When an O atom (neighbours Ga at 1.86 Å (which has 4 O), Ga at 1.91 Å (3 O), Zn at 1.99 Å (4 O); 2.02 Å from the defect) at an O vacancy (charge 0; the missing O was bonded to 1 Ga and 3 Zn; nearest metals Ga at 1.4 Å, Zn at 2.0 Å, Zn at 2.4 Å, Zn at 2.5 Å and Ga at 3.4 Å) in a-Ga-Zn-O (cation ratio Ga:Zn = 1:2) is calculated with HSE06 ΔSCF on r2SCAN geometries (remark: not checked against measurements; a learned potential made the glass; includes a lasting rearrangement of the glass), the core-level O 1s binding-energy shift (relative to its element's mean in the defect-free film) is -0.38 eV.

When an O atom (in CHNiO2; bonded to C and Ni; one of 2 alike) of the adsorbed product of the step O-Ni(C5H5)* + HCOOH → O-Ni(O2CH)* + CpH (earlier: NiCp2 binds at O-H and loses Cp as CpH) on (101)-oriented α-cristobalite SiO2 with a single-silanol surface concentration of 4.9 × 10¹⁴ cm⁻² (surface coverage 0.61 nm⁻²) is calculated with HSE06 ΔSCF on r2SCAN+rVV10 geometries (remark: not checked against measurements; the product may have lower forms), the core-level O 1s binding-energy shift (relative to O bonded to C in gaseous HCOOH) is -0.78 eV.

When an O atom (bonded to 3 Al at 1.77 to 1.80 Å; 2.5 Å from the defect's centre; 3.7 Å into the amorphous Al2O3 from the interface) at interstitial O (charge -2; 2.8 Å into the amorphous Al2O3 from the interface) in a stack of amorphous Al2O3 on amorphous InGa3Zn2O8 is calculated with PBEsol ΔSCF on HSE06 geometries (remark: atoms' shifts narrowly missed their lab check; one small model of the interface; includes a wider rearrangement of the stack), the core-level O 1s binding-energy shift (relative to the mean line inside the amorphous Al2O3 without the defect) is -1.41 eV, the initial-state part of the O 1s shift (relative to the mean line inside the amorphous Al2O3 without the defect) is -1.49 eV and the final-state (screening) part of the O 1s shift (relative to the mean line inside the amorphous Al2O3 without the defect) is 0.08 eV.

We ran r2SCAN ΔSCF on an O atom (of a hydroxyl; neighbours Ga at 1.93 Å (which has 5 O), Zn at 1.98 Å (4 O), Zn at 2.31 Å (5 O); H at 0.972 Å; 0.97 Å from the defect) at interstitial H (charge -1; as a hydroxyl; nearest metals Zn at 2.4 Å, Ga at 2.4 Å, Zn at 2.4 Å, Zn at 2.6 Å and Ga at 3.2 Å) in a-Ga-Zn-O (cation ratio Ga:Zn = 1:1) (remark: a learned potential made the glass; metals trap two of the electrons; includes a lasting rearrangement of the glass; without the cell's charged background, about 0.2 eV higher per unit of positive charge) and found that its core-level O 1s binding-energy shift (relative to its element's mean in the defect-free film) is 1.65 eV.

When an O atom (in CHO2; bonded to C, and to 2 La of the surface) of reacted HCOOH (split into CHO2 (on La) and H (on O)) on La2O3(0001) (hexagonal phase, clean surface) (surface coverage 0.83 nm⁻²) is calculated with r2SCAN ΔSCF on r2SCAN+rVV10 geometries (remark: not checked against measurements; other products may be lower; a little less sure, as it converged slowly), the core-level O 1s binding-energy shift (relative to O bonded to C in gaseous HCOOH) is -2.55 eV and the final-state (screening) part of the O 1s shift (relative to O bonded to C in gaseous HCOOH) is -2.00 eV.

We ran LAK ΔSCF on r2SCAN geometries on an O atom (bonded to 2 Ti at 1.92 to 2.11 Å and 1 Hf at 2.07 Å; 2.9 Å from the defect's centre; 1.8 Å into the monoclinic HfO2(010) from the electrode's outer plane) at N on O's site (1.5 Å into the monoclinic HfO2(010) from the electrode's outer plane) in a stack of monoclinic HfO2(010) sandwiched between TiN(001) electrodes with an excess of 7.5 O atoms/nm² (remark: atoms' shifts narrowly missed their lab check; one small model of the interface; includes a wider rearrangement of the stack; the shift's zero is unsure by a few tenths of an eV) and found that its core-level O 1s binding-energy shift (relative to the mean line 3 to 5.5 Å from the metal in the monoclinic HfO2(010) without the defect) is -1.23 eV.

When an O atom (neighbours In at 2.11 Å (which has 6 O), In at 2.11 Å (4 O), In at 2.12 Å (5 O), In at 2.44 Å (6 O); 2.63 Å from the defect) at interstitial H (charge -1; as H on metal; nearest metals In at 1.8 Å, In at 1.9 Å, In at 3.0 Å, In at 3.4 Å and Zn at 3.7 Å) in amorphous In-Zn oxide (In:Zn = 2:1) is calculated with HSE06 ΔSCF on r2SCAN geometries (remark: not checked against measurements; a learned potential made the glass; usually not the lowest form at this charge; includes a lasting rearrangement of the glass; without the cell's charged background, about 0.2 eV higher per unit of positive charge), the core-level O 1s binding-energy shift (relative to its element's mean in the defect-free film) is 0.12 eV.

We ran HSE06 ΔSCF on r2SCAN geometries on an O atom (of a hydroxyl; neighbours In at 2.14 Å (which has 6 O), In at 2.16 Å (5 O); H at 0.991 Å; 0.99 Å from the defect) at interstitial H (charge -1; as a hydroxyl; nearest metals Ga at 2.4 Å, In at 2.4 Å, In at 2.5 Å, In at 2.7 Å and In at 3.5 Å) in a-In-Ga-O (cation ratio In:Ga = 3:1) (remark: a learned potential made the glass; metals trap two of the electrons, and in HSE06 such forms are almost never as stable as charge +1; includes a lasting rearrangement of the glass; without the cell's charged background, about 0.2 eV higher per unit of positive charge) and found that its core-level O 1s binding-energy shift (relative to its element's mean in the defect-free film) is 1.07 eV.

When an O atom (bonded to 2 Hf at 1.95 to 1.99 Å with an angle of 108°; 4.0 Å from the defect's centre; 0.8 Å into the amorphous HfO2 from the interface) at a Se vacancy with added 2 H (charge -1; spin moment 1 μB; 2.0 Å into the monolayer WSe2 from the interface) in a stack of HfO2 (amorphous) on WSe2 (monolayer) is calculated with r2SCAN ΔSCF on HSE06+D3(BJ) geometries (remark: atoms' shifts narrowly missed their lab check; one small model of the interface; the mean of any spin-split line), the core-level O 1s binding-energy shift (relative to the mean line inside the amorphous HfO2 without the defect) is -0.66 eV.

When Ca_Zr–C_O in monoclinic zirconia (charge -2, on the O site with 3 Zr at 2.05 to 2.16 Å, atom: O with 2 Zr at 1.98 to 2.11 Å and 1 Ca at 2.22 Å, 2.2 Å from the defect) is calculated with HSE06 ΔSCF on r2SCAN geometries (remark: such values missed their lab check), the core-level O 1s binding-energy shift (relative to the same site in the perfect crystal) is -0.83 eV and the core-level O 1s binding-energy shift (relative to the mean over O's sites in the perfect crystal) is -1.08 eV.

We ran HSE06 ΔSCF on r2SCAN geometries on O_i–Hf_Si in β-silicon nitride (charge -2, atom: O with 1 Si at 1.63 Å and 1 Hf at 2.05 Å, part of the defect) (remark: such values missed their lab check) and found that its core-level O 1s binding-energy shift (relative to O on N's site at charge +1) is -5.40 eV.

When an O atom (bonded to 2 Al at 1.71 to 2.11 Å and 1 Ga at 1.85 Å; 1.5 Å from the defect's centre; 0.9 Å into the amorphous Al2O3 from the interface) at an O vacancy (charge +2; at the interface) in a stack of cation-terminated In0.5Ga0.5As(001)/Al2O3 heterostructure is calculated with PBEsol ΔSCF on HSE06 geometries (remark: atoms' shifts narrowly missed their lab check; one small model of the interface; the alloy is an ordered stand-in), the core-level O 1s binding-energy shift (relative to the mean line inside the amorphous Al2O3 without the defect) is -0.52 eV, the initial-state part of the O 1s shift (relative to the mean line inside the amorphous Al2O3 without the defect) is 0.34 eV and the final-state (screening) part of the O 1s shift (relative to the mean line inside the amorphous Al2O3 without the defect) is -0.86 eV.

We ran r2SCAN ΔSCF on La on Hf's site next to a vacancy of O in HfZrO4 (Pc) (polar orthorhombic phase, Hf and Zr in alternate (001) planes, charge -1, on the O site with 2 Hf at 2.04 to 2.13 Å and 1 Zr at 2.17 Å, atom: O with 2 Zr at 2.10 to 2.24 Å, 1 Hf at 2.15 Å and 1 La at 2.47 Å, 2.5 Å from the defect) (remark: such values missed their lab check) and found that its core-level O 1s binding-energy shift (relative to the same site in the perfect crystal) is -0.53 eV, its core-level O 1s binding-energy shift (relative to the mean over O's sites in the perfect crystal) is -0.30 eV, its initial-state part of the O 1s shift (relative to the same site in the perfect crystal) is -0.46 eV and its final-state (screening) part of the O 1s shift (relative to the same site in the perfect crystal) is -0.07 eV.

When an O atom (of a hydroxyl; neighbours Zn at 2.08 Å (which has 4 O), In at 2.15 Å (6 O), In at 2.32 Å (6 O); H at 0.999 Å; 1.0 Å from the defect) at interstitial H (charge +1; as a hydroxyl; nearest metals In at 2.5 Å, Zn at 2.5 Å, Zn at 2.8 Å, In at 2.9 Å and In at 3.0 Å) in a-In–Ga–Zn–O with cation ratio In:Ga:Zn = 3:2:1 is calculated with LAK ΔSCF on r2SCAN geometries (remark: a learned potential made the glass; without the cell's charged background, about 0.2 eV higher per unit of positive charge), the core-level O 1s binding-energy shift (relative to its element's mean in the defect-free film) is 1.42 eV.

When an O atom (bonded to 3 Hf at 2.04 to 2.23 Å; 4.4 Å from the defect's centre; 6.6 Å into the amorphous HfO2 from the interface) at an O vacancy (charge +2; 5.2 Å into the amorphous HfO2 from the interface) in a stack of HfO2 (amorphous) on WS2 (monolayer) is calculated with HSE06 ΔSCF on HSE06+D3(BJ) geometries (remark: atoms' shifts narrowly missed their lab check; one small model of the interface; includes a wider rearrangement of the stack), the core-level O 1s binding-energy shift (relative to the mean line inside the amorphous HfO2 without the defect) is 0.34 eV.

We ran r2SCAN ΔSCF on r2SCAN+rVV10 geometries on an O atom (in C9H21HfO3; bonded to C and Hf) of the adsorbed product of the step O-H* + Hf(OiPr)4 → O-Hf(OiPr)3* + iPrOH on hydroxyl-covered monoclinic HfO2(-111) with OH densities of 2.3 nm⁻² (terminal) and 2.3 nm⁻² (bridging) (surface coverage 0.76 nm⁻²) (remark: not checked against measurements; the product may have lower forms) and found that its core-level O 1s binding-energy shift (relative to O bonded to C and Hf in gaseous Hf(OiPr)4) is -0.03 eV.

We ran r2SCAN ΔSCF on an O atom (neighbours Ga at 1.81 Å (which has 4 O), Ga at 1.86 Å (4 O), Zn at 1.91 Å (4 O)) in amorphous Ga-Zn oxide (Ga:Zn = 2:1) (defect-free, quenched sample 7) (remark: not checked against measurements; a learned potential made the glass) and found that its core-level O 1s binding-energy shift (relative to its element's mean in the defect-free film) is 0.68 eV.

When an O atom (bonded to 2 Si at 1.62 to 1.63 Å with an angle of 151°; 2.3 Å from the defect's centre; 0.3 Å into the amorphous Si4O5N2 from the interface) at interstitial H (charge +1; 1.3 Å into the Si from the interface) in a stack of Si4O5N2/Si(001) interface is calculated with r2SCAN ΔSCF on HSE06 geometries (remark: atoms' shifts narrowly missed their lab check; one small model of the interface), the core-level O 1s binding-energy shift (relative to the same atom without the defect) is 0.70 eV.

When an O atom (in CHO2; bonded to C, and to Ga of the surface; one of 2 alike) of reacted HCOOH (split into CHO2 (on Ga) and H (on O)) on pristine β-Ga2O3(010) (surface coverage 0.73 nm⁻²) is calculated with r2SCAN ΔSCF on r2SCAN+rVV10 geometries (remark: not checked against measurements; the surface is metastable, as it has a lower form; other products may be lower), the core-level O 1s binding-energy shift (relative to O bonded to C in gaseous HCOOH) is 0.02 eV, the initial-state part of the O 1s shift (relative to O bonded to C in gaseous HCOOH) is 1.86 eV and the final-state (screening) part of the O 1s shift (relative to O bonded to C in gaseous HCOOH) is -1.84 eV.

When an O atom (neighbours Zn at 1.94 Å (which has 4 O), Zn at 1.97 Å (4 O), Zn at 1.98 Å (4 O), Zn at 2.05 Å (3 O); 2.85 Å from the defect) at an O vacancy (charge 0; the missing O was bonded to 4 Zn; nearest metals Zn at 1.3 Å, Zn at 1.7 Å, Zn at 1.8 Å, Zn at 2.9 Å and Zn at 3.5 Å) in a-Ga-Zn-O (cation ratio Ga:Zn = 1:5) is calculated with HSE06 ΔSCF on r2SCAN geometries (remark: not checked against measurements; a learned potential made the glass), the core-level O 1s binding-energy shift (relative to its element's mean in the defect-free film) is -0.48 eV.

When an O atom (in C4H10AlO3; bonded to H, O and Al; donating an H bond to O) of the adsorbed product of the step O-AlEt2* + O3 → O-AlEt(CH2CH2-OOOH)* (earlier: AlEt3 monomer binds at O-H and loses Et as C2H6) on α-Al2O3 (0001) (hydroxylated, bridging OH: 15.3 nm⁻²) (surface coverage 0.73 nm⁻²) is calculated with r2SCAN ΔSCF on r2SCAN+rVV10 geometries (remark: not checked against measurements; the product may have lower forms; less sure, as electrons probably drifted into a level that the hole pulls down), the core-level O 1s binding-energy shift (relative to O bonded to O in gaseous O3) is -4.03 eV and the final-state (screening) part of the O 1s shift (relative to O bonded to O in gaseous O3) is -2.03 eV.

When La_Hf–B_Si in HfSiO4 (hafnium silicate) (I41/amd) (charge 0, atom: O with 1 Si at 1.61 Å, 1 Hf at 2.16 Å and 1 La at 2.30 Å, 2.3 Å from the defect) is calculated with PBEsol ΔSCF on r2SCAN geometries (remark: such values missed their lab check), the core-level O 1s binding-energy shift (relative to the perfect crystal) is -0.40 eV.

We ran PBEsol ΔSCF on HSE06 geometries on an O atom (bonded to 1 H at 1.05 Å, 2 Hf at 2.15 Å and 1 In at 2.26 Å; bonded to the added H; 1.7 Å into the amorphous HfO2 from the interface) at Al on In's site with added H (charge +1; 1.0 Å into the amorphous HfO2 from the interface) in a stack of amorphous HfO2/amorphous In2O3 heterostructure (remark: atoms' shifts narrowly missed their lab check; one small model of the interface; includes this model's interface dipole) and found that its core-level O 1s binding-energy shift (relative to the mean line inside the amorphous In2O3 without the defect) is 1.10 eV, its initial-state part of the O 1s shift (relative to the mean line inside the amorphous In2O3 without the defect) is 0.27 eV and its final-state (screening) part of the O 1s shift (relative to the mean line inside the amorphous In2O3 without the defect) is 0.83 eV.

We ran r2SCAN ΔSCF on r2SCAN+rVV10 geometries on an O atom (in C9H21O3Ti; bonded to C and Ti; accepting an H bond from O; one of 3 alike) of the adsorbed product of the step O-H* + Ti(OiPr)4 → O-Ti(OiPr)3* + iPrOH on hydroxylated anatase TiO2(001), with 4.7 terminal OH per nm² (coverage 0.78 per nm²) (remark: not checked against measurements; the real surface's full reconstruction is left out; the product may have lower forms) and found that its core-level O 1s binding-energy shift (relative to O bonded to C and Ti in gaseous Ti(OiPr)4) is -0.10 eV and its initial-state part of the O 1s shift (relative to O bonded to C and Ti in gaseous Ti(OiPr)4) is 0.93 eV.

We ran LAK ΔSCF on r2SCAN geometries on an O atom (neighbours In at 2.03 Å (which has 4 O), Zn at 2.05 Å (3 O), In at 2.13 Å (5 O), In at 2.29 Å (6 O); 2.96 Å from the defect) at an O vacancy with one H 2.2 Å away (charge -1; as H on metal; the missing O was bonded to 1 In and 3 Zn; the metals nearest to the vacant site are Zn at 1.5 Å, In at 1.9 Å, Zn at 2.4 Å, Zn at 2.5 Å and Zn at 3.7 Å) in a-In–Ga–Zn–O with cation ratio In:Ga:Zn = 2:1:2 (remark: not checked against measurements; a learned potential made the glass; metals trap two of the electrons, and in HSE06 such forms are almost never as stable as charge +1; without the cell's charged background, about 0.2 eV higher per unit of positive charge) and found that its core-level O 1s binding-energy shift (relative to its element's mean in the defect-free film) is 0.19 eV.

When an O atom (neighbours In at 2.04 Å (which has 4 O), In at 2.12 Å (5 O), In at 2.15 Å (5 O); 2.58 Å from the defect) at an O vacancy (charge +2; the missing O was bonded to 3 In; nearest metals In at 2.4 Å, In at 2.5 Å, In at 3.0 Å, Zn at 3.1 Å and In at 3.2 Å) in a-In–Ga–Zn–O with cation ratio In:Ga:Zn = 3:1:1 is calculated with LAK ΔSCF on r2SCAN geometries (remark: not checked against measurements; a learned potential made the glass; without the cell's charged background, about 0.2 eV higher per unit of positive charge), the core-level O 1s binding-energy shift (relative to its element's mean in the defect-free film) is 0.27 eV.

We ran r2SCAN ΔSCF on HSE06 geometries on an O atom (bonded to 3 Si at 1.74 to 1.97 Å; 2.3 Å from the defect's centre; 1.4 Å into the amorphous SiO2 from the interface at the N face (000-1) of GaN) at an O vacancy (charge 0; 2.7 Å into the amorphous SiO2 from the interface at the N face (000-1) of GaN) in a stack of SiO2 on the polar faces of GaN (remark: atoms' shifts narrowly missed their lab check; one small model of the interface) and found that its core-level O 1s binding-energy shift (relative to the same atom without the defect) is 1.23 eV.

When an O atom (of a hydroxyl; neighbours In at 2.21 Å (which has 6 O), In at 2.24 Å (5 O), In at 2.37 Å (6 O); H at 0.992 Å; 0.99 Å from the defect) at interstitial H (charge +1; as a hydroxyl; nearest metals Ga at 2.5 Å, In at 2.6 Å, In at 2.6 Å, In at 2.9 Å and In at 3.1 Å) in amorphous In-Ga-Zn oxide (In:Ga:Zn = 5:1:3) is calculated with LAK ΔSCF on r2SCAN geometries (remark: a learned potential made the glass; without the cell's charged background, about 0.2 eV higher per unit of positive charge), the core-level O 1s binding-energy shift (relative to its element's mean in the defect-free film) is 1.55 eV.

We ran LAK ΔSCF on r2SCAN geometries on an O atom (neighbours Zn at 1.96 Å (which has 4 O), Zn at 2.02 Å (4 O), Zn at 2.08 Å (3 O), In at 2.26 Å (6 O); 2.35 Å from the defect) at an O vacancy (charge 0; the missing O was bonded to 4 Zn; nearest metals Zn at 1.6 Å, Zn at 1.6 Å, Zn at 1.7 Å, Zn at 2.1 Å and Ga at 3.5 Å) in a-In–Ga–Zn–O with cation ratio In:Ga:Zn = 5:1:6 (remark: not checked against measurements; a learned potential made the glass) and found that its core-level O 1s binding-energy shift (relative to its element's mean in the defect-free film) is 0.03 eV.

We ran HSE06 ΔSCF on r2SCAN geometries on V_O–Al_Mg in MgO (magnesium oxide) (Fm-3m) (charge +1, atom: O with 1 Al at 1.94 Å and 5 Mg at 2.12 to 2.26 Å, 1.9 Å from the defect) (remark: such values missed their lab check) and found that its core-level O 1s binding-energy shift (relative to the perfect crystal) is 0.78 eV.

We ran LAK ΔSCF on r2SCAN geometries on an O atom (neighbours Ga at 1.85 Å (which has 4 O), Zn at 1.90 Å (4 O), Zn at 1.91 Å (4 O)) in amorphous In-Ga-Zn oxide (In:Ga:Zn = 1:3:2) (defect-free, quenched sample 6) (remark: not checked against measurements; a learned potential made the glass) and found that its core-level O 1s binding-energy shift (relative to its element's mean in the defect-free film) is 0.25 eV.

When an O atom (bonded to C, and to Cu of the surface; accepting an H bond from O) of intact adsorbed acetylacetone (enol) on bare Cu2O(111) surface (surface coverage 0.81 nm⁻²) is calculated with PBEsol ΔSCF on r2SCAN+rVV10 geometries (remark: not checked against measurements; another termination may be more stable; the surface is metastable, as it has a lower form; includes a rearrangement of the slab; less sure, as electrons probably drifted into a level that the hole pulls down), the core-level O 1s binding-energy shift (relative to O bonded to C in gaseous Hacac) is 0.25 eV.